β-Al2TiO5 [Cmcm] | vdW-DF-C09 | average electron effective mass: 2.36 m_e
AgGaSO [Pc, #7], P1-ordered, unlike-pair fraction 50% | PBEsol | average electron effective mass: 0.15 m_e
Ca3LuNP2 [Immm] | r2SCAN+rVV10 | average electron effective mass: 0.25 m_e
Hf₂GeSiO₈ [P4̄m2, #115], under biaxial strain of +1.5% in the (001) plane | PBEsol | average electron effective mass: 0.58 m_e
Li₂ZnGeS₄ [I4̄2m, #121] | HSE06 (remark: doubtful) | average electron effective mass: 0.29 m_e
K₂AgAuTe₂ [C2/m, #12] | LDA | average electron effective mass: 0.33 m_e
CaK₂Se₂ [P3̄m1, #164] | HSE06 | average electron effective mass: 0.27 m_e
Mg₂CdS₂Te [Cmc2₁, #36], under biaxial strain of +4.5% in the (001) plane | r2SCAN | average electron effective mass: 0.22 m_e
alpha-B [R-3m], +1.6% uniaxial strain along [11-20] | PBEsol (remark: doubtful) | average electron effective mass: 0.69 m_e; vs expt.: unstrained B (β-rhombohedral, R-3m): electron mass 4.5 m_e
Ta₂NbSbO₁₀ [Pm, #6], under biaxial strain of +4.5% in the (010) plane | rev-vdW-DF2 (remark: doubtful) | average electron effective mass: 1.32 m_e
CaZnSe2 [I-42d] | PBEsol | average electron effective mass: 0.19 m_e
GeSe₂ (germanium diselenide) [I4̄2d, #122] | HSE06 | average electron effective mass: 0.67 m_e
C₁₈H₁₂N₄ [P1̄, #2], at 1.5 gigapascals | r2SCAN+D3(BJ)-ATM | average electron effective mass: 0.90 m_e
La2AgAuO4 [P-1] | r2SCAN-L | average electron effective mass: 0.65 m_e
MgSc₂SiO₆ [R3̄, #148] | PBEsol | average electron effective mass: 1.70 m_e
Hf₂SnSSe₅ [P3m1, #156], under biaxial strain of -1% in the (0001) plane | HSE06+D3 | average electron effective mass: 0.41 m_e
NaLaSn2O6 [P4/mmm] | r2SCAN+rVV10 | average electron effective mass: 0.25 m_e
urea (CH₄N₂O) [P4̄2₁m, #113] | MGGAC | average electron effective mass: 0.76 m_e
Cs₂AuBi [Cmcm, #63] | MS2 | average electron effective mass: 0.24 m_e
C6H2F4O2 [P21/c], +3% biaxial strain in the (010) plane, other dimensions held | GLLB-SC | average electron effective mass: 0.77 m_e
KHI2 [R-3m] | HSE06 | average electron effective mass: 0.42 m_e
Rb₂HCl [P4/mmm, #123] | OFR2 | average electron effective mass: 0.58 m_e
Li₂O (lithium oxide) [Pnma, #62], under biaxial strain of -3% in the (100) plane | GLLB-SC | average electron effective mass: 0.85 m_e
K₂PbMo₂O₈ [R3̄m, #166], at the lattice parameters of Tl₂PbMo₂O₈ | PBEsol (remark: doubtful) | average electron effective mass: 1.55 m_e
BaCa₅O₆ [C2/m, #12], at the lattice parameters of BaSr₅O₆ | r2SCAN (remark: doubtful) | average electron effective mass: 0.62 m_e
MgCd₃Zn₆S₁₀ [Pm, #6] | OFR2 | average electron effective mass: 0.17 m_e
C₄H₆N₄O₃S₂ [P1̄, #2], ε_biax = -1.5% in the (100) plane, all other strains zero | LDA (remark: doubtful) | average electron effective mass: 3.12 m_e
MgMo₅S₈ [F4̄3m, #216] | r2SCAN (remark: doubtful: the gap is so narrow that the bands may be inverted) | average electron effective mass: 0.82 m_e
La2In2O4I3Br [I4mm] | optB88-vdW | average electron effective mass: 0.35 m_e
monoclinic benzene (C₆H₆), at 1 gigapascals | LDA | average electron effective mass: 1.07 m_e
C₇H₈Cl₂O₄ [C2, #5], at 4 gigapascals | r2SCAN+D3(BJ) (remark: doubtful) | average electron effective mass: 4.10 m_e
Sr₂ZrO₂Te₂ [I4/mmm, #139] | LDA (remark: doubtful) | average electron effective mass: 0.41 m_e